Computed values

formula; space group; case; functional; remark; result
single Mg atom on hydroxylated α-Al2O3(0001) carrying 15.3 bridging OH nm⁻²; -; prior to any reaction with the substrate; HSE06+D3(BJ)//r²SCAN+rVV10; the same calculation in r2SCAN+rVV10 missed its lab check; energy gain on adsorption of an isolated atom, E(slab) + E(free atom) − E(adatom/slab) 0.58 eV
amorphous-phase SnO2; -; reaction Sn-O + H2 → Sn-H + H-O of one molecule with one Sn-O bond, one site selected for a low-lying transition state and product, d(Sn–O) = 1.93 Å, ∠Sn–O–Sn = 128°, attacked Sn with 5 O neighbors, leaving O with 2 Sn; transition-state theory on r²SCAN+rVV10; "not checked against measurements; a learned potential made the glass; the search is unsure in glasses with a metal; reducing the cations instead may be far more favourable; the attacked bond doesn't fully break; no tunnelling or back reaction"; "common logarithm of the rate constant in s⁻¹ at T = 400 °C, given a molecule neighboring the bond 11.8; base-10 logarithm of the per-bond reaction rate in s⁻¹ under equilibrium with the gas phase (p = 1 bar, T = 400 °C) 2.3; common logarithm of the rate constant in s⁻¹ at T = 900 °C, given a molecule neighboring the bond 12.2; base-10 logarithm of the per-bond reaction rate in s⁻¹ under equilibrium with the gas phase (p = 1 bar, T = 900 °C) 4.2"
Ge(110), with one H on each top Ge atom, after replacing 2.2 H per nm² by Br; -; removal of one surface atom as GeBr2(g), 1.36 nm² cell; HSE06//r²SCAN+rVV10; "not checked against measurements; an upper bound"; removal energy at the easiest site found, with any ligands taken from the surface 3.65 eV
amorphous ternary oxide containing indium and zinc in a mole ratio of 5 to 1; -; "In atom (bonded to 6 O; to 7 O without the defect; 2.91 Å from the defect) at interstitial H (charge +1; as a hydroxyl; nearest metals Zn at 2.5 Å, In at 2.6 Å, In at 2.7 Å, In at 2.9 Å and In at 3.1 Å)"; HSE06 on r²SCAN geometries; "such values missed their lab check, which had only other elements; a learned potential made the glass; the sign means little, as η is near 1"; ¹¹⁵In C_Q -258 MHz
clean monoclinic HfO2(001) surface; -; "surface Hf atom (bonded to 6 O, and to F of the adsorbate; 1.1 Å below the adsorbate-free surface's top heavy atom; Hf-O 1.92 to 2.62 Å, Hf-adsorbate F 2.31 Å) beside reacted hexafluorobutadiene (split into C4F4 (on Hf and O) and 2 × F (on Hf)), at a coverage of 0.95/nm²"; HSE06 ΔSCF on r²SCAN+rVV10 geometries; "its lab check passed, but had no case like this; the surface is metastable, as it has a lower form; other products may be lower; less sure for a transition metal in a compound"; Hf 4f7/2 binding energy shift relative to the substrate peak 0.22 eV
HfSiO4; I41/amd; vanadium (V, which isn't a vacancy) on Hf's site, net spin 1 μB at charge 0 and 2 μB at charge -1; hybrid DFT (HSE06); -; "generalized coordinate change ΔQ, charge states 0/-1 2.54 amu^½ Å; ΔR_max between charge states 0 and -1 0.35 Å"
α-cristobalite SiO2(101) surface with 4.9 single silanol groups per nm²; -; "N atom (in CuH3N2; bonded to H, N and Cu) of the adsorbed product of the step O-Cu(hfac)* + N2H4 → O-Cu(NHNH2)* + Hhfac (earlier: Cu(hfac)2 binds at O-H and loses hfac as Hhfac), at a coverage of 0.61/nm²"; r²SCAN+rVV10; the product may have lower forms; "r(N-H) 1.02 Å; bond length d(N-N) 1.34 Å; r(N-Cu) 1.80 Å; height relative to the topmost heavy atom of the surface before adsorption 1.4 Å"
amorphous ternary oxide containing indium and zinc in a mole ratio of 1 to 5; -; "Zn atom (bonded to 4 O; 3.51 Å from the defect) at an O vacancy (charge +2; the missing O was bonded to 1 In and 3 Zn; nearest metals Zn at 2.0 Å, Zn at 2.2 Å, Zn at 2.5 Å, In at 2.6 Å and In at 3.3 Å)"; DFT (r2SCAN); "not checked against measurements; a learned potential made the glass; without the cell's charged background, about 0.2 eV higher per unit of positive charge; with the core hole its sign may differ"; "Zn 1s binding energy shift in the initial-state approximation, relative to the Zn mean in the pristine film 0.24 eV; initial-state ΔBE(Zn 1s) vs. the same atom without the defect 0.26 eV"
Al2O3 on GaN(0001); -; "added O atom (bonded to 3 Ga at 1.91 Å; 1.2 Å into the GaN from the interface at the N face (000-1) of GaN) at an N dangling bond (backed by three Ga) with O in place of the N (charge 0; 1.2 Å into the GaN from the interface at the N face (000-1) of GaN) in a stack"; hybrid DFT (HSE06); "one small model of the interface; the glass has partly ordered"; ground-state intrinsic atomic orbital (IAO) charge on the oxygen atom -0.74 e
In on P's site near the interface of Al2O3 on In-terminated InP(001); -; 7.8 Å into the InP from interface 2, the lower cation-terminated (001) face of InP against Al2O3, at a site bonded to 4 In; HISS; "one site in one model; a metastable level in HSE06; includes a wider rearrangement of the stack; its depth differs with its charge; the same calculation in HSE06 missed its lab check"; (+4/+3) charge transition level above the VBM of InP 0.36 eV
HfZrO4; Pc; S on O's site, on the O site with 2 Hf + 1 Zr neighbours at a mean 2.11 Å, net spin 1 μB at charge +1 and 0 μB at charge 0; DD-r²SCAN; "one charge is never the lowest (negative U); such values missed their lab check"; "reorganization energy in charge state +1, from the optimized geometry of charge state 0 0.94 eV; Huang–Rhys factor in charge state +1, starting from the geometry of charge state 0 26; effective phonon energy ħΩ in charge state +1, along the +1/0 configuration coordinate 29 meV; reorganization energy in charge state 0, from the optimized geometry of charge state +1 1.03 eV; Huang–Rhys factor in charge state 0, starting from the geometry of charge state +1 29; effective phonon energy ħΩ in charge state 0, along the +1/0 configuration coordinate 29 meV"
gaseous SiH2(N(CH3)2)(OH); -; -; ωB97X-D3(BJ); -; permanent electric dipole moment (μ) 2.10 D